According to PBEsol+SOC, intermetallic Ru₂Co₂Cu (space group I4mm) has a net magnetic moment μ of 0.15 μ_B/atom.

At the PBEsol level, Cr₂Cu₂SbS₆ (space group C2/m) (magnetic ordering: UUD) shows a net magnetic moment μ of 0.13 μ_B/atom.

According to PBEsol, intermetallic PtCo₅Al₆ (space group Cmmm) (lattice fixed to that of PtRu₅Al₆) has a net magnetic moment μ of 0.16 μ_B/atom.

At the LDA level, Fe7Pd2 (space group P-3m1) shows a net magnetic moment μ of 2.14 μ_B/atom.

According to HSE06, calcium ruthenium oxide (CaRuO₄) (space group I4₁/a) (remark: not the ground state) has a net magnetic moment μ of 0.33 μ_B/atom.

According to RS-DDH, manganese(II) hexafluorotitanate (space group Fm3̄m) has a net magnetic moment μ of 0.62 μ_B/atom.

At the PBEsol level, UCo6Ge6 (space group P6/mmm) (remark: doubtful) shows a net magnetic moment μ of 0.17 μ_B/atom.

At the LDA level, manganese rhodium sulfide (MnRh₂S₄) (space group Fd3̄m) shows a net magnetic moment μ of 0.00 μ_B/atom.

At the HSE06 level, intermetallic Rh₄NiCu₅ (space group P3m1) shows a net magnetic moment μ of 0.18 μ_B/atom.

At the PBEsol+SOC level, intermetallic CrMnAl₂ (space group P4/mmm) shows a net magnetic moment μ of 0.79 μ_B/atom.

At the r2SCAN+D3(BJ) level, vanadium platinum sulfide (VPt₂S₆) (space group P3̄m1) shows a net magnetic moment μ of 0.12 μ_B/atom.

According to LDA, MnAsS4 (space group C2/m) (spins parallel) has a net magnetic moment μ of 0.34 μ_B/atom.

At the vdW-DF-cx level, strontium iron tantalum oxide (Sr₂FeTaO₆) (space group P4/mmm) shows a net magnetic moment μ of 0.36 μ_B/atom.

At the PBEsol level, intermetallic RuCrIr₆ (space group P4/mmm) (remark: not the ground state) shows a net magnetic moment μ of 0.00 μ_B/atom.

At the HSE06 level, MnS2 (space group P63mc) (spins parallel) shows a net magnetic moment μ of 1.00 μ_B/atom.

According to r2SCAN, a sheet of CrS2 (remark: not the ground state) has a net magnetic moment μ of 0.70 μ_B/atom.

At the PBEsol level, Zn4MnSe4Te (space group I-4) (on the lattice of Cd4MnSe4Te) shows a net magnetic moment μ of 0.50 μ_B/atom.

According to DSH, cesium gadolinium sulfide (CsGdS₂) (space group P6₃/mmc) has a net magnetic moment μ of 1.75 μ_B/atom.

At the PBEsol+SOC level, intermetallic MnCuZn₆ (space group P4/mmm) (under biaxial strain of +2% in the (001) plane) shows a net magnetic moment μ of 0.38 μ_B/atom.

At the rev-vdW-DF2 level, MoSnSe4 (space group Imm2) (on the lattice of ZrSnSe4) shows a net magnetic moment μ of 0.25 μ_B/atom.

According to PBEsol, intermetallic Fe₅Co₄Pd (space group P4/mmm) has a net magnetic moment μ of 2.09 μ_B/atom.

At the r2SCAN level, scandium manganese silver carbide (Sc₂MnAgC) (space group P4/mmm) (sheared by +2.25% between the [001] and [110] axes) shows a net magnetic moment μ of 0.00 μ_B/atom.

At the PBEsol+U level, DyCu2Pb (space group Fm-3m) shows a net magnetic moment μ of 1.20 μ_B/atom.

According to LDA, intermetallic MnAl₄ (space group I4/m) (remark: doubtful: it relaxed to a cell whose proportions differ from the given one's by over 8%) has a net magnetic moment μ of 0.00 μ_B/atom.